DFT results

| crystal | symmetry | system | theory | result |
|---|---|---|---|---|
| orthorhombic hafnium germanide HfGe | Cmcm | - | AM05 | density of states within about 0.2 eV of the Fermi level 0.302 states/eV per atom; energy relative to the Fm-3m structure -85.56 meV/atom |
| TaNbBi2 | Pmm2 | +2% biaxial strain in the (010) plane | N12 | mean in-plane stress, positive in tension 2.150 GPa |
| tetragonal Pt2PdZn4 intermetallic | I4/mmm | - | BEEF-vdW | volume 16 Å³/atom |
| BaCaF2Br2 | P4mm | - | PBEsol | lowest optical phonon at the zone centre (negative if imaginary) 77.37 cm⁻¹; mean electronic relative permittivity 3.486; long-wavelength refractive index (mean over directions) 1.867; birefringence (extraordinary less ordinary index) -0.049 |
| Mg2AgInSe4 | I-42m | -0.75% biaxial strain in the (100) plane | PBEsol | energy relative to the unstrained cell 0.372 meV/atom; mean in-plane stress, positive in tension -0.299 GPa |
| monoclinic Ga3AlPBiAs2 | Pm | - | GFN1-xTB (tight binding) | shear modulus (Hill average) 21.55 GPa; Young's modulus (Hill average) 56.73 GPa; highest zone-centre vibration of the computed cell 317.2 cm⁻¹; Poisson's ratio (Hill average) 0.317; longitudinal speed of sound in a polycrystal 4.018 km/s; transverse speed of sound in a polycrystal 2.082 km/s |
| tetragonal indium gallium aluminum phosphide InGa2Al3P6 | P-4m2 | external pressure of 1.5 GPa | PET-OMAD-S (machine-learned potential) | mean lattice thermal conductivity at 300 K 26.72 W/(m K); lattice thermal conductivity across the c axis at 300 K 31.02 W/(m K); lattice thermal conductivity along the c axis at 300 K 18.11 W/(m K); mean lattice thermal conductivity at 300 K with a single isotope of each element 27.00 W/(m K) |
| hexagonal tungsten aluminum carbide W2AlC | P6_3/mmc | -2.25% (10-10) biaxial strain | PET-MAD-S 1.6 (machine-learned potential) | energy relative to the unstrained cell 17.67 meV/atom; mean in-plane stress, positive in tension -9.584 GPa |